{"compound": "AlB2-type tantalum diboride", "space_group": "P6/mmm", "system": "(11-20) face, 7.7 Å thick film", "method": "DFT-LDA", "remark": "doubtful: it includes the strain energy of another functional's geometry", "surface formation energy [J m-2]": 3.0}
{"compound": "Ir3Zn", "space_group": "Imm2", "system": "(1 0 0) face, 6.8 Å thick film", "method": "DFT-LDA", "remark": "doubtful: it includes the strain energy of another functional's geometry", "surface formation energy [J m-2]": 3.5}
{"compound": "CuHfTi", "space_group": "P4/mmm", "system": "(1 0 1) face, 11.7 Å thick film", "method": "r²SCAN", "surface formation energy [J m-2]": 2.3}
{"compound": "C3HfMoTa2", "space_group": "R3m", "system": "(11-20) face, 6.2 Å thick film", "method": "HSE", "remark": "doubtful: it includes the strain energy of another functional's geometry", "surface formation energy [J m-2]": 3.6}
{"compound": "Cu4Y3Zn2", "space_group": "C2/m", "system": "(1 1 0) face, 7.8 Å thick film", "method": "GGA-PBEsol", "surface formation energy [J m-2]": 1.3}
{"compound": "SrCa3Zn2", "space_group": "P4/mmm", "system": "(110) surface, 10.5 Å film", "method": "r²SCAN", "surface formation energy [J m-2]": 0.6}
{"compound": "BiCuSr", "space_group": "P63/mmc", "system": "(11-20) face, 4.6 Å thick film", "method": "GGA-PBEsol", "surface formation energy [J m-2]": 0.7}
{"compound": "Hf2IrMn", "space_group": "P4/mmm", "system": "(1 1 0) face, 6.7 Å thick film", "method": "GGA-PBEsol", "surface formation energy [J m-2]": 2.4}
{"compound": "ordered In0.5Ga0.5As", "space_group": "R-3m", "system": "(11-20) face, 5.8 Å thick film", "method": "HSE", "remark": "doubtful: it includes the strain energy of another functional's geometry", "surface formation energy [J m-2]": 0.5}
{"compound": "BaIr", "space_group": "P63/mmc", "system": "(10-10) face, 11.3 Å thick film", "method": "PET-OMat-S (machine-learned potential)", "remark": "doubtful: the cells may differ in a second way, such as a distortion that only some of them made, so their differences needn't come from the stated change", "surface formation energy [J m-2]": 0.7}
{"compound": "PdNi2", "space_group": "Immm", "system": "(100) surface, 6.5 Å film", "method": "r²SCAN", "remark": "doubtful: it includes the strain energy of another functional's geometry", "surface formation energy [J m-2]": 2.1}
{"compound": "Zr2NiZn3", "space_group": "P63/mmc", "system": "(10-10) surface, 8.8 Å film", "method": "r²SCAN", "surface formation energy [J m-2]": 1.6}